[GGA-PBEsol] GaAlO3 (R32, rhombohedral), under biaxial strain of -3.6% in the (11-20) plane (remark: doubtful): directional harmonic mean hole mass ⟨1/mh*⟩⁻¹ = 1.792 m0
[GGA-PBEsol] AuSbW2O8 (P2, monoclinic): directional harmonic mean hole mass ⟨1/mh*⟩⁻¹ = 1.165 m0
[optB88-vdW] Mg2ZnO3 (P-3m1), +0.5% biaxial strain in the (11-20) plane: directional harmonic mean hole mass ⟨1/mh*⟩⁻¹ = 1.129 m0, total energy per atom referenced to zero strain = 0.562 meV/atom, mean in-plane stress (negative in compression) = 1.837 GPa
[GGA-PBE] B-Nb2O5 (C2/c, monoclinic), -0.5% axial strain in the [100] direction: directional harmonic mean hole mass ⟨1/mh*⟩⁻¹ = 3.468 m0
[GGA-PBEsol] MgZnW2O8 (P2, monoclinic), (001)-plane biaxial strain: +2%, cell clamped out of plane (remark: doubtful): directional harmonic mean hole mass ⟨1/mh*⟩⁻¹ = 2.391 m0
[GGA-PBEsol] ZrTi3O8 (Cm, monoclinic), (010)-plane biaxial strain: +3%, cell clamped out of plane: directional harmonic mean hole mass ⟨1/mh*⟩⁻¹ = 2.278 m0, total energy per atom referenced to zero strain = 23.29 meV/atom, mean in-plane stress (negative in compression) = 9.433 GPa
[r²SCAN] Li4YNbN4 (P2/m, monoclinic): directional harmonic mean hole mass ⟨1/mh*⟩⁻¹ = 0.531 m0
[PBE+D4] In3GaSe3S (P3m1, trigonal): directional harmonic mean hole mass ⟨1/mh*⟩⁻¹ = 0.168 m0
[DFT-LDA] CdZnSn2O6 (R3, rhombohedral): directional harmonic mean hole mass ⟨1/mh*⟩⁻¹ = 2.367 m0, shear modulus (VRH average) = 49.90 GPa, E_Hill = 135.9 GPa, single-crystal elastic constant C11 = 301.6 GPa, single-crystal elastic constant C12 = 159.3 GPa
[GGA-PBEsol] CsNaPb2I6 (P4/mmm): directional harmonic mean hole mass ⟨1/mh*⟩⁻¹ = 0.123 m0
[revPBE] Ba2InNbO6 (P4/mmm), +2% biaxial strain in the (001) plane: directional harmonic mean hole mass ⟨1/mh*⟩⁻¹ = 0.701 m0
[GGA-PBE] alpha-quartz SiO2 (remark: doubtful): directional harmonic mean hole mass ⟨1/mh*⟩⁻¹ = 3.200 m0
[GGA-PBE] Mg2SnGeO6 (R3), +1% biaxial strain in the (0001) plane, other dimensions held: directional harmonic mean hole mass ⟨1/mh*⟩⁻¹ = 2.048 m0, total energy per atom referenced to zero strain = 2.477 meV/atom, mean in-plane stress (negative in compression) = 4.013 GPa
[DFT-LDA] Sn2Pb2SeTe3 (Pm, monoclinic): directional harmonic mean hole mass ⟨1/mh*⟩⁻¹ = 0.203 m0
[rev-vdW-DF2] SnBr4 (P21/c), at 2 GPa: directional harmonic mean hole mass ⟨1/mh*⟩⁻¹ = 0.865 m0
[GGA-PBE] HfZr2GeO8 (P-4m2), at 5 GPa: directional harmonic mean hole mass ⟨1/mh*⟩⁻¹ = 1.370 m0